Calculated properties

[LDA] orthorhombic GaAlSb₂ [Pmm2]: ΔEf = -0.1 eV atom⁻¹
[HSE06+D3(BJ)] trigonal Zr₂S₂SeTe [P3m1], (0001) plane strained biaxially by +1%: calculated E_gap = 0.0 eV